| Crystal | System | Theory | Remark | Instantaneous restoring force experienced by the H₂O moiety at time 17.8 fs [eV/Å] | Instantaneous restoring force experienced by the H₂O moiety at time 37.3 fs [eV/Å] | Instantaneous restoring force experienced by the H₂O moiety at time 59.8 fs [eV/Å] | Instantaneous restoring force experienced by the H₂O moiety at time 85.3 fs [eV/Å] |
|---|---|---|---|---|---|---|---|
| initially bare α-quartz SiO2(0001), closed by siloxane bridges, then modified (added HF: 7.0 per nm²) | recoil ejection of H2O from the surface, kick along the outward normal to the group H2O as a whole, which has no covalent bonds to the surface and whose O lies 0.60 Å below the highest atom, 1.44 nm² cell at 0 K, one trajectory after a recoil of 0.8502 eV | r2SCAN molecular dynamics | may be off, as the trajectory didn't conserve energy well | 0.36 | 0.37 | 0.25 | 0.13 |